With HSEsol+SOC, we obtain for Na2PbHgCl6 [R3] (+0.75% uniaxial strain along [1-100]) a calculated band gap of 3.14 eV. With PET-OMat-S (machine-learned potential), we obtain for Sc2CuRh3Si4 [C222] a G_VRH of 59.53 GPa, an E_VRH of 157.6 GPa, a highest phonon frequency at q = 0 for the cell used in the calculation of 489.2 cm⁻¹, an excess enthalpy over a mechanical mixture of I4/mmm ScRh2Si2 and I4/mmm ScCu2Si2 of 25.36 meV/atom, a polycrystalline Poisson's ratio ν (Hill average) of 0.324 and a v_L (polycrystal) of 6.086 km/s. Calculations on Ta2V2CN [P3m1] with WC yield a mean density of states in a window of roughly ±0.2 eV centred on E_F of 0.436 states/eV per atom. Calculations on Ti2ZnAl3 [P63/mmc] with r2SCAN yield a 300 K lattice-scattering resistivity in the basal plane of 42.52 μΩ·cm, a c-axis electron-phonon resistivity at 300 K of 31.18 μΩ·cm, an electron-phonon coupling constant λ of 0.256 and a mean free path of electrons at 300 K of 6.291 nm.